At the B3LYP-D4/C-PCM level, the intermediate of the WO2(OH)-OWO2OH + H3PO4 reaction (WO3 cluster model, W–O cleavage, in water) (2 further explicit waters, etchant at 1 mol/L, a path on which the metal first binds the new group; at this point: with the bond whole and a new group other than water on the metal) shows an interatomic distance r(W-O) for the bond to the departing group of 1.857 angstrom.
At the ωB97X-D3(BJ) level, the reaction of W(CH3O)Br4 with CH3OH to form W(CH3O)2Br3 and HBr in the gas phase shows a W-O bond length in the first product (bond formed by the reaction) of 1.82 angstrom, a Mayer bond order (MBO) of the newly formed W–O bond in the first product of 1.27, a q_Hirshfeld(W) in product 1 of 0.57 e, a r_H–Br (new bond in product 2) of 1.42 angstrom and a Mayer bond order of the second product's new hydrogen–bromine bond of 0.99.
According to ωB97X-D3(BJ), the gas-phase protolysis W(CH3O)3Cl2 + CH3OH → W(CH3O)4Cl + HCl has a W-O bond length in the first product (bond formed by the reaction) of 1.87 angstrom, a Mayer bond order (MBO) of the newly formed W–O bond in the first product of 1.11, a q_Hirshfeld(W) in product 1 of 0.74 e, a r_H–Cl (new bond in product 2) of 1.28 angstrom and a Mayer bond order of the second product's new hydrogen–chlorine bond of 0.99.